Simulation summary

Compound  Symmetry  Method  Result
barium strontium iridium oxide (BaSrIrO4)  I4mm, no. 107  r2SCAN  magnitude of the spin contribution to the iridium magnetic moment in the presence of SOC 0.21 Bohr magnetons; net spin moment μ_S from a spin-orbit calculation 0.46 μB per formula unit
Ag1 Co1 I1 O6  C2, no. 5  r2SCAN  magnitude of the spin contribution to the silver magnetic moment in the presence of SOC 0.35 Bohr magnetons
calcium plutonium nitride (Ca5PuN4)  C2/m, no. 12  r2SCAN  magnitude of the spin contribution to the plutonium magnetic moment in the presence of SOC 3.49 Bohr magnetons
zinc osmium chloride (Zn2OsCl8)  P-1, no. 2  r²SCAN+rVV10  magnitude of the spin contribution to the osmium magnetic moment in the presence of SOC 1.09 Bohr magnetons
Ir1 O6 Pd1 Te1  P-31c, no. 163  r2SCAN  magnitude of the spin contribution to the iridium magnetic moment in the presence of SOC 0.13 Bohr magnetons; net spin moment μ_S from a spin-orbit calculation 1.39 μB per formula unit
Pt2IrO6  C2/m  r²SCAN+rVV10  magnitude of the spin contribution to the iridium magnetic moment in the presence of SOC 0.24 Bohr magnetons
sodium iridium fluoride (Na2IrF6)  P42/mnm, no. 136  r2SCAN  magnitude of the spin contribution to the iridium magnetic moment in the presence of SOC 0.13 Bohr magnetons; net spin moment μ_S from a spin-orbit calculation 0.26 μB per formula unit
La1 O6 Ru1 Sb1  P312, no. 149  r2SCAN  magnitude of the spin contribution to the ruthenium magnetic moment in the presence of SOC 1.14 Bohr magnetons
sodium calcium iridium chloride (Na2CaIrCl8)  P2/m, no. 10  r²SCAN+rVV10  magnitude of the spin contribution to the iridium magnetic moment in the presence of SOC 0.05 Bohr magnetons
indium gallium iridium oxide (InGaIrO6)  P-31c, no. 163  r2SCAN  magnitude of the spin contribution to the iridium magnetic moment in the presence of SOC 0.95 Bohr magnetons; magnitude of the spin contribution to the oxygen magnetic moment in the presence of SOC 0.14 Bohr magnetons
yttrium iridium oxide (Y5Ir2O12)  C2/m, no. 12  r2SCAN  magnitude of the spin contribution to the iridium magnetic moment in the presence of SOC 0.47 Bohr magnetons
sodium thallium iridium oxide (Na3Tl3IrO8)  R-3m, no. 166  r2SCAN  magnitude of the spin contribution to the iridium magnetic moment in the presence of SOC 0.07 Bohr magnetons; net spin moment μ_S from a spin-orbit calculation 0.16 μB per formula unit
lithium barium iridium bromide (Li2BaIrBr8)  P2/m, no. 10  r²SCAN+rVV10  magnitude of the spin contribution to the iridium magnetic moment in the presence of SOC 0.05 Bohr magnetons
Fe1 H2 I5  P21/m, no. 11  r²SCAN+U+rVV10  magnitude of the spin contribution to the iron magnetic moment in the presence of SOC 3.76 Bohr magnetons
IrBr2Cl6  C2/c  r²SCAN+rVV10  magnitude of the spin contribution to the iridium magnetic moment in the presence of SOC 0.33 Bohr magnetons
Hf-Zn-Al compound HfZnAl  Imma, no. 74  r2SCAN  magnitude of the spin contribution to the hafnium magnetic moment in the presence of SOC 0.18 Bohr magnetons